Calculations on Ag3PtI2Br6 (C2/m) with r2SCAN+rVV10 yield a formation energy of -0.32 eV/atom. With r2SCAN, we obtain for IrN4Ti6 (Cmcm) a volume of 11.3 Å³/atom. With r2SCAN, we obtain for Hf2La3N3O4 (Imm2) a theoretical least direct gap of 2.15 eV and a theoretical band gap with spin-orbit coupling of 2.14 eV. Calculations on CdCs4O12U3 (Im-3m) with r2SCAN shifted to the HSE06 gap yield an onset of direct absorption at 10 per μm of 4.12 eV, a direct absorption at 589 nm of 0.00 per μm and an efficiency of an ideal solar cell 0.5 μm thick by direct absorption of 0.3 %.